Calculated properties

We ran r²SCAN+rVV10 on C₂₁H₁₃NOS₂ (space group P1̄) and found that its energy above the convex hull is 242 meV per atom, its crystal binding energy relative to isolated atoms is 5.38 eV atom⁻¹ and its crystallographic density Dx is 1.53 g/cm³.
We ran r2SCAN on FeNiIr2 (space group I4/mmm) and found that its closest Fe–Ir contact distance is 2.60 angstrom and its closest Ni–Ir contact distance is 2.60 angstrom.
We ran r2SCAN on omega-niobium (space group P6/mmm) and found that its interband ε2 at 0.5 eV is 78, its interband ε2 at 0.75 eV is 53, its interband ε2 at 1 eV is 50, its interband ε2 at 1.25 eV is 55, its interband ε2 at 1.5 eV is 41 and its interband ε2 at 2 eV is 32.
When MnPd₈Pt₂ intermetallic (space group C2/m) is calculated with r2SCAN, the second-order elastic constant C11 is 285 GPa, the second-order elastic constant C12 is 166 GPa, the second-order elastic constant C13 is 118 GPa, the second-order elastic constant C22 is 241 GPa, the second-order elastic constant C23 is 169 GPa and the second-order elastic constant C33 is 283 GPa.